Simulation summary

With r2SCAN, we obtain for the bcc Mo Σ17(530)/[001] symmetric tilt GB with Cl solute atoms (solute coverage of 1.15 nm⁻²) (remark: this method missed its lab check) a segregation energy at the most favorable segregation site, referenced to the lowest-energy bulk Mo site (negative means segregation is favorable) of -2.05 eV.